First-principles data

amorphous InGaZnO$_{4}$, O atom (bonded to 3 In and 1 Ga; to 3 In without the defect; 2.74 Å from the defect) at interstitial H (charge -1; as H on metal; nearest metals Ga at 1.8 Å, In at 1.9 Å, Ga at 2.7 Å, Zn at 3.0 Å and In at 3.1 Å) by HSE06 on r²SCAN geometries (remark: such values missed their lab check; a learned potential made the glass; usually not the lowest form at this charge; the sign means little, as η is near 1) → quadrupole coupling C_Q of ¹⁷O 3.61 MHz